Computed values

rearranged form of amorphous SiO2 with F, one impact of a neutral 25 eV Kr atom, incident along the normal, on a line that passes 0.56 Å from F 1.4 Å below the top and 0.92 Å from Si 2.3 Å below the top, slab at 0 K, depths below the host's highest atom, negative above it / r2SCAN molecular dynamics (remark: the total energy wasn't well conserved; one trajectory, not a mean; a learned potential made the glass) / E<sub>k</sub>(slab) after 78.2 fs: 8.12 eV / E<sub>k</sub>(slab) after 144.3 fs: 8.78 eV / E<sub>k</sub>(slab) after 257.7 fs: 7.16 eV / E<sub>k</sub>(slab) after 350.1 fs: 5.10 eV / E<sub>k</sub>(slab) after 410.1 fs: 4.77 eV / E<sub>k</sub>(slab) after 452.1 fs: 4.43 eV